1. clean (111) surface of platinum, Xe atom (bonded to Pt of the surface) of reacted XeF2 (split into Xe (on Pt) and 2 × F (on Pt)), surface concentration Γ = 0.94 nm⁻²: r2SCAN+rVV10 (remark: other products may be lower) adsorbate–surface Xe–Pt bond length 2.99 angstrom, z − z(top heavy atom of the adsorbate-free surface) 3.0 angstrom